tetragonal CuInS₂(101)/hexagonal WS₂(0001) stack by r2SCAN+rVV10 with HSE06 band edges -> valence-band offset (CuInS₂ minus WS₂) 0.0704 eV, conduction-band offset (CuInS₂ minus WS₂) -0.245 eV
monoclinic V₂O₅(001)/tetragonal LuVO₄(100) stack by r2SCAN+rVV10 with HSE06 band edges -> valence-band offset (V₂O₅ minus LuVO₄) -1.66 eV, conduction-band offset (V₂O₅ minus LuVO₄) -3.24 eV
rock-salt LiF(100)/cubic KMnF₃(100) stack by r2SCAN+rVV10 with HSE06 band edges -> valence-band offset (LiF minus KMnF₃) -3.39 eV, conduction-band offset (LiF minus KMnF₃) 3.38 eV
cubic GaAs(100)/c-BN(100) stack by r2SCAN+rVV10 with HSE06 band edges -> valence-band offset (GaAs minus BN) 2.89 eV, conduction-band offset (GaAs minus BN) -1.60 eV
Fm-3m LiCl(100) on Fm-3m PbSe(100), fit 2 by r2SCAN+rVV10 with HSE06 band edges -> valence-band offset (LiCl minus PbSe) -3.43 eV, conduction-band offset (LiCl minus PbSe) 4.15 eV
ε-GaSe(0001)/cubic MgSe(100) stack by r2SCAN+rVV10 with HSE06 band edges -> valence-band offset (GaSe minus MgSe) 0.0139 eV, conduction-band offset (GaSe minus MgSe) -0.742 eV
trigonal MgI₂(0001)/rhombohedral ZnGeO₃(0001) stack by r2SCAN+rVV10 with HSE06 band edges -> valence-band offset (MgI₂ minus ZnGeO₃) 0.441 eV, conduction-band offset (MgI₂ minus ZnGeO₃) 0.116 eV
Fm-3m CaF2(111) on Fm-3m Mg2Ge(111) by r2SCAN+rVV10 with HSE06 band edges -> valence-band offset (CaF₂ minus Mg₂Ge) -7.35 eV, conduction-band offset (CaF₂ minus Mg₂Ge) 1.72 eV
Fm-3m MgS(100) on P42/nmc HfO2(001), fit 2 by r2SCAN+rVV10 with HSE06 band edges -> valence-band offset (MgS minus HfO₂) 3.06 eV, conduction-band offset (MgS minus HfO₂) 0.590 eV
cubic BaF₂(111)/orthorhombic La₃TaO₇(110) stack, lattice match 2 by r2SCAN+rVV10 with HSE06 band edges -> valence-band offset (BaF₂ minus La₃TaO₇) -3.61 eV, conduction-band offset (BaF₂ minus La₃TaO₇) 0.301 eV
Fm-3m CaF2(110) on P-3m1 Rb2PtC2(10-10) by r2SCAN+rVV10 with HSE06 band edges -> valence-band offset (CaF₂ minus Rb₂PtC₂) -5.22 eV, conduction-band offset (CaF₂ minus Rb₂PtC₂) 2.79 eV
cubic SrTiO₃(110)/orthorhombic ZrGeTe₄(010) stack by r2SCAN+rVV10 with HSE06 band edges -> valence-band offset (SrTiO₃ minus ZrGeTe₄) -2.20 eV, conduction-band offset (SrTiO₃ minus ZrGeTe₄) 0.499 eV
Pm-3m KZnF3(100) on P4/nmm CaHI(001) by r2SCAN+rVV10 with HSE06 band edges -> valence-band offset (KZnF₃ minus CaHI) -0.958 eV, conduction-band offset (KZnF₃ minus CaHI) 1.51 eV
Fm-3m LiCl(100) on R-3m AgScO2(01-12) by r2SCAN+rVV10 with HSE06 band edges -> valence-band offset (LiCl minus AgScO₂) -1.74 eV, conduction-band offset (LiCl minus AgScO₂) 2.64 eV
cubic NaCl(100)/rhombohedral NaScO₂(101̄4) stack by r2SCAN+rVV10 with HSE06 band edges -> valence-band offset (NaCl minus NaScO₂) -1.28 eV, conduction-band offset (NaCl minus NaScO₂) -0.379 eV
cubic NaCl(100)/orthorhombic BaSiO₃(001) stack by r2SCAN+rVV10 with HSE06 band edges -> valence-band offset (NaCl minus BaSiO₃) -0.698 eV, conduction-band offset (NaCl minus BaSiO₃) -0.472 eV
Pnma MoO3(100) on P-31m BaSb2O6(10-12) by r2SCAN+rVV10 with HSE06 band edges -> valence-band offset (MoO₃ minus BaSb₂O₆) -1.13 eV, conduction-band offset (MoO₃ minus BaSb₂O₆) -2.79 eV
γ-Li₃PO₄(101)/cubic GaN(111)A stack by r2SCAN+rVV10 with HSE06 band edges -> valence-band offset (Li₃PO₄ minus GaN) -2.51 eV, conduction-band offset (Li₃PO₄ minus GaN) 2.45 eV
P-3m1 Pr2O2S(0001) on Pnma PbBr2(100), fit 3 by r2SCAN+rVV10 with HSE06 band edges (remark: 4f levels left out) -> valence-band offset (Pr₂O₂S minus PbBr₂) 1.53 eV, conduction-band offset (Pr₂O₂S minus PbBr₂) 1.89 eV
C2/m Al2O3(100) on I-42d AgAlS2(101) by r2SCAN+rVV10 with HSE06 band edges -> valence-band offset (Al₂O₃ minus AgAlS₂) -2.68 eV, conduction-band offset (Al₂O₃ minus AgAlS₂) 0.765 eV
F-43m CdS(110) on Fm-3m PbS(110), fit 2 by r2SCAN+rVV10 with HSE06 band edges -> valence-band offset (CdS minus PbS) -1.39 eV, conduction-band offset (CdS minus PbS) 0.281 eV
Fm-3m LiI(100) on I-42m Cu2HgSiTe4(001) by r2SCAN+rVV10 with HSE06 band edges -> valence-band offset (LiI minus Cu₂HgSiTe₄) -1.76 eV, conduction-band offset (LiI minus Cu₂HgSiTe₄) 2.51 eV
trigonal CaMg₂N₂(101̄1)/rhombohedral RbHoSe₂(101̄1) stack, lattice match 3 by r2SCAN+rVV10 with HSE06 band edges (remark: 4f levels left out) -> valence-band offset (CaMg₂N₂ minus RbHoSe₂) 1.85 eV, conduction-band offset (CaMg₂N₂ minus RbHoSe₂) 2.59 eV
orthorhombic InVO₄(010)/hexagonal MoS₂(0001) stack by r2SCAN+rVV10 with HSE06 band edges -> valence-band offset (InVO₄ minus MoS₂) -3.73 eV, conduction-band offset (InVO₄ minus MoS₂) -0.528 eV